Calculated properties

According to DFT-LDA, MnGeTe3 (space group R-3) (spin-polarized, FM) has a density of states within about 0.4 eV of the Fermi energy of 0.686 states/eV per atom, a spin polarisation of the electronic states near the Fermi level of -12.37 % and a highest spin magnetic moment among all atomic sites of 3.175 Bohr magnetons.

According to DFT (PBEsol), Pd9NiAg2 (space group P4/mmm) has a density of states within about 0.4 eV of the Fermi energy of 1.266 states/eV per atom, a spin polarisation of the electronic states near the Fermi level of -20.77 % and a highest spin magnetic moment among all atomic sites of 0.815 Bohr magnetons.

According to HSE06 hybrid DFT, Fe2MnNiGe8 (space group Immm) has a density of states within about 0.4 eV of the Fermi energy of 0.135 states/eV per atom, a spin polarisation of the electronic states near the Fermi level of 41.51 % and a highest spin magnetic moment among all atomic sites of 2.447 Bohr magnetons.

According to HSE06 hybrid DFT, Hf3TiRh4Si4 (space group Pm) has a density of states within about 0.4 eV of the Fermi energy of 0.502 states/eV per atom.

According to DFT-LDA, BaGe6 (space group Cmcm) has a density of states within about 0.4 eV of the Fermi energy of 0.264 states/eV per atom.

According to DFT-LDA, Pt7Ir (space group Fm-3m) has a density of states within about 0.4 eV of the Fermi energy of 1.436 states/eV per atom.

According to r2SCAN meta-GGA, Ta6MoW4Ru (space group Imm2) has a density of states within about 0.4 eV of the Fermi energy of 0.540 states/eV per atom.

According to DFT (PBEsol), MnNi2Al3 (space group P4/mmm) has a density of states within about 0.4 eV of the Fermi energy of 0.476 states/eV per atom and a highest spin magnetic moment among all atomic sites of 2.057 Bohr magnetons.

At the r2SCAN meta-GGA level, Pb2Hg5SeTe6 (space group R3m) shows a density of states within about 0.4 eV of the Fermi energy of 0.390 states/eV per atom.

At the DFT-LDA level, Ti2ZrMoTe8 (space group P2/m) shows a density of states within about 0.4 eV of the Fermi energy of 0.645 states/eV per atom and a highest spin magnetic moment among all atomic sites of 0.000 Bohr magnetons.

At the r2SCAN meta-GGA level, ordered SnZnSe1.75Te0.25 (space group P3m1) (using the Hg4Zn4Se7Te cell parameters) shows a density of states within about 0.4 eV of the Fermi energy of 0.128 states/eV per atom.

At the r2SCAN meta-GGA level, Ni5InCu4Bi2 (space group Cm) shows a density of states within about 0.4 eV of the Fermi energy of 0.557 states/eV per atom.